First-principles data

With rigid-ion Morse (force field), we obtain for CaZnO2 (R-3m) (R-3m order with 38% unlike pairs) an energy measured from that of the R3̄m ordering with an unlike-pair fraction of 25% of 1.768 meV/atom.
With MACE-MPA-0+D3(BJ) (machine-learned potential), we obtain for rhombohedral ordered Mg₀.₅Zn₀.₅O (R3̄m) (R3̄m-ordered, unlike-pair fraction 38%) an energy measured from that of the R3̄m ordering with an unlike-pair fraction of 25% of -2.458 meV/atom.